Calculated properties

compound; symmetry; theory; result
BaCu2O2; I41/amd; DFT-PBEsol; formation energy -1.37 eV/atom
MgIr₃; P6₃/mmc; DFT-PBE; bulk modulus B 232 GPa
CaGaGe; P6₃/mmc; DFT-PBEsol; computed band gap 0.00 eV
Sr₃Cu₂Fe₂O₅S₂; I4/mmm; DFT-r2SCAN; cell volume per atom 14.4 Å3/atom